First-principles data

Compound & Case & Functional & Remark & Energy of the transition state relative to the gas-phase reactant [eV] \\
\hline
reaction Ru(PhEt)(chd)* → Ru(cyclo[CH2CHCHCHCHCH])(PhEt)* + H* on Ru(0001) precovered with 1.3 PhEt per nm² & 1.59 nm² cell, PhEt: ethylbenzene, chd: 1,3-cyclohexadiene & RPBE//rev-vdW-DF2 & any barrier to entering the layer is left out & 1.69 \\
cyclo[CH(SiI3)CHCHCHCH](ads) → cyclo[CH(SiI2)CHCHCHCH](ads) + I(ads) on the Si-terminated (111) surface of C54-TiSi2 & - & RPBE//rev-vdW-DF2 & the barrier may be too low, as DFT didn't follow the whole path & 1.15 \\